Al3 Ru4 Ta1 (Im-3m), partner: MgO(001); r²SCAN; work of adhesion to MgO(001) by r2SCAN: 2.03 J/m²; wetting ratio with MgO(001) by r2SCAN: 0.32
film of cubic CaO(100) on monoclinic Zn$_3$Mo$_2$O$_9$(101); r2SCAN+rVV10; work of separation: 0.852 J/m²; shortest distance across: 1.94 Å; interface dipole: -1.71 eV
1L-ZrNCl/Ti(0001); r2SCAN+rVV10 (remark: the sheet didn't stay whole); unrelaxed work of separation: 1.35 J/m²; spacing: 2.32 Å; work function of the contact: 4.51 eV; change of vacuum level on adding the sheet: -0.140 eV
film of cubic RhSi(110) on tetragonal SnO$_2$(110), lattice match 4; r2SCAN+rVV10 (remark: this method failed a lab check: work of separation); work of separation: 1.73 J/m²